With PBEsol, we obtain for antisite disorder in Al3Ti (space group I4/mmm) (D022 structure, long-range order parameter 0.89, where 1 is ordered and 0 random, begun with parallel moments) (remark: relaxed without spin) a closest Ti···Ti contact of 2.72 Å, a closest Ti···Al contact of 2.66 Å and a closest Al···Al contact of 2.67 Å.

Calculations on a random distribution of Ti on the Al sublattice of copper dialuminide (space group I4/mcm, no. 140) (6.2 defects per 100 lattice sites, i.e. 9% of the Al sublattice) with PBEsol yield a closest Ti···Ti contact of 2.57 Å, a closest Ti···Cu contact of 2.58 Å, a closest Ti···Al contact of 2.63 Å, a closest Cu···Cu contact of 2.35 Å, a closest Cu···Al contact of 2.42 Å and a closest Al···Al contact of 2.61 Å.